Zr₂Pd₂InBi (I4̄2d)
functional: DFT-r2SCAN
remark: doubtful
mean electron mass: 0.57 electron masses

Ca6In2O (Fm-3m)
functional: DFT-HSE06
lowest optical phonon at the zone centre (negative if imaginary): 26.39 cm⁻¹

L12 Cu₃Al
functional: DFT-r2SCAN
volume: 12 Å³ per atom

Cs₂TlAlCl₆ (Fm3̄m), -1.5% (111) biaxial strain
functional: DFT-HSE06
remark: doubtful
mean electron mass: 0.42 electron masses